At the ωB97X-D3(BJ) level, the gas-phase oxidative addition CoCp(CO) + NH3 → CoH(NH2)Cp(CO) shows an activation entropy at 298 K and 1 bar relative to the separated reactants on the singlet surface of -166.1 J/(mol K) and a ZPE contribution to ΔH‡ relative to the separated reactants on the singlet surface of 1.4 kJ/mol.
According to RPBE//r2SCAN+rVV10, the reaction O-H* + O-WF5* → (O)2WF4* + HF (later ligand exchange; following O-H* + WF6 → O-WF5* + HF; the grafted W is bonded to one O and one OH of the surface) on amorphous InGaZnO<sub>4</sub> with a surface OH concentration of 6.9 per nm² (cell cross-section 1.16 nm² parallel to the surface) (remark: not checked against measurements; one patch of a glass that a learned potential made) has a reaction energy including product desorption of -0.44 eV, a reaction energy to the adsorbed products, before desorption of -0.56 eV and an E<sub>des</sub> of the gaseous product of 0.12 eV.
According to r2SCAN-D4//ωB97X-D3(BJ), InCl<sub>3</sub>⁻ formation from gaseous InCl<sub>3</sub>(NH<sub>3</sub>) by electron-induced dipolar dissociation with loss of NH<sub>3</sub>⁺ (remark: not checked against measurements) has a thermochemical reaction threshold ΔE(0 K) of 8.64 eV.
According to RPBE, Al1 Pd1 in P2<sub>1</sub>3 (remark: not checked against measurements) has a ρλ at constant λ of 17.8 ×10⁻¹⁶ Ω m².
At the scalar-relativistic r2SCAN level, the beryllium–chromium neutral-atom pair in isolation (lowest-lying state found, unrestricted orbitals) shows a 2M_S at R = 0.07 Å of 2, a 2M_S at R = 0.1 Å of 2, a 2M_S at R = 0.35 Å of 2, a 2M_S at R = 1 Å of 2, a 2M_S at R = 1.2 Å of 2 and a 2M_S at R = 1.8 Å of 6.
According to ωB97M-V/SMD//B3LYP-D4, the second intermediate in the aqueous cleavage of the Si-O bond of SiF3-OAs(OH)2 (a cluster model of arsenic-doped oxide) by water (3 further explicit waters, in pure water, associative path; at this point: adduct) has a Si-O Wiberg bond order (bond to the leaving group) of 0.69, an intrinsic atomic orbital partial charge on the central silicon atom of 1.98 e and an IAO atomic charge on the departing O atom of -0.96 e.
According to a collision-limit estimate on CCSD(T)//PBE0-D3(BJ), the gas-phase reaction MnCp(C2H4)(CO)2 → MnCp(CO)2 + C2H4 (remark: not checked against measurements; a ground state's spin is unsure) has a log10 of an upper bound on the high-pressure rate constant in s⁻¹ at 200 °C of 2.7, a log10 of an upper bound on the high-pressure rate constant in s⁻¹ at 300 °C of 5.7 and a log10 of an upper bound on the high-pressure rate constant in s⁻¹ at 400 °C of 7.8.
According to LC-ωPBE-D3(BJ)/SMD//B3LYP-D4, the reaction of HCl(aq) with the low-k SiOCH model cluster Si(CH<sub>3</sub>)<sub>3</sub>-OSiH<sub>3</sub> that cleaves the Si–O bond (1 M pre-complexed etchant, +3 explicit H2O, direct reaction, no adduct formed) (remark: this method missed its lab check) has a Gibbs free energy of the reactant complex relative to the separated reactants at 25 °C of 24.7 kJ/mol, a free energy of activation for Si–Cl bond formation with Si–O bond cleavage and 2 hydrogen transfers at 25 °C, measured from the isolated reactants of 91.7 kJ/mol and a free energy of the product complex with respect to the isolated reactants at 25 °C of 44.2 kJ/mol.
At the RPBE//r2SCAN+rVV10 level, the reaction CH3* + H* → CH4(g) (recombinative desorption) at two neighbouring top atoms (Ga-CH3 and Ga-H) on H-terminated GaN(0001) apart from the reaction site (75% H coverage of the top-layer atoms, lateral cell area 1.05 nm²) (remark: not checked against measurements) shows a reaction energy including product desorption of 1.44 eV, a reaction energy to the adsorbed products, before desorption of 1.66 eV and an E<sub>des</sub> of the gaseous product of -0.22 eV.
At the DD-PBE0 on HSE06 geometries level, P substituting for N in β-Si<sub>3</sub>N<sub>4</sub> (charge -1, spin 1/2, on the N site with 3 Si at a mean 1.74 Å, about C1 symmetry, nucleus: N with 3 Si at 1.70 to 1.76 Å, 1.76 Å from the atom with the most spin) (remark: this charge is never the stable one) shows an isotropic ¹⁴N hfcc of 48.4 MHz, a dipolar hyperfine coupling T of ¹⁴N (A∥ = A<sub>iso</sub> + 2T) of 1.64 MHz, an e²Qq/h (¹⁴N) of -2.31 MHz and a local spin population from Voronoi analysis of 0.056 electrons.
According to r2SCAN, an O atom (neighbours In at 2.09 Å (which has 5 O), In at 2.11 Å (6 O), In at 2.20 Å (6 O); 2.98 Å from the defect) at an O vacancy holding one H (charge -1; as H on metal; the missing O was bonded to 3 In and 1 Ga; nearest metals In at 2.1 Å, Ga at 2.2 Å, In at 2.5 Å, In at 2.7 Å and In at 3.7 Å) in amorphous InGaO_x (In/Ga = 3/1) (remark: such values missed their lab check; a learned potential made the glass; it may ionize in a larger cell; metals trap two of the electrons, and in HSE06 such forms are almost never as stable as charge +1) has a ¹⁷O C_Q of 5.67 MHz and a quadrupolar asymmetry parameter η<sub>Q</sub> of 0.35.
At the CCSD(T)//ωB97X-D3(BJ) level, the gas-phase ion-pair formation e⁻ + NHBr → NH⁺ + Br⁻ + e⁻ (remark: not checked against measurements; a ground state's spin is unsure; spin-contaminated) shows a thermochemical reaction threshold ΔE(0 K) of 12.32 eV.